Computed values

With r2SCAN on r2SCAN+rVV10 geometries, we obtain for a surface Cu atom (bonded to 8 Cu, and to Cl of the adsorbate; 0.1 Å above the adsorbate-free surface's top heavy atom; one of 6 alike) beside reacted Si2Cl6 (split into Cl5Si2 (on Cu) and Cl (on Cu)) on uncovered (100) face of copper (adsorption density 0.99 nm⁻²) (remark: other products may be lower) a net Bader charge of the copper atom in the ground state of 0.13 e, an atoms-in-molecules (AIM) charge on Cu with the core vacancy present and its charge counted of 0.61 e and a range of initial-state Cu 2p3/2 core-level shifts among like atoms (max − min) of 0.05 eV. Calculations on vacancy-mediated migration of Cu in Al3 Ru2 in No. 139 (Ru-site substitutional–vacancy pair, vacancy also on the Ru site) with r²SCAN yield a net Bader charge of the Cu atom in the transition state of -1.08 e, a local magnetic moment on Cu in the transition state of 0 μ_B, a saddle-point relaxation volume of 3.4 Å^3, a minimum Cu-Al distance at the transition state of 2.54 Å and a minimum Cu-Ru distance at the transition state of 2.89 Å. With r²SCAN, we obtain for the point defect Cu_Zr in Si2 Zr1 in No. 63 a q_Bader(Cu) of -0.12 e, a local magnetic moment on Cu of 0 μ_B, a defect relaxation volume of -1.8 Å^3 and a nearest Cu–Si separation of 2.24 Å. With r²SCAN, we obtain for an additional copper atom in the amorphous Y2O3 matrix (q = 0, mean over supercells) (remark: a learned potential made the glass; charge or spin leaves the guest in some cells) a QTAIM charge of Cu at the transition state of migration of 0.30 e.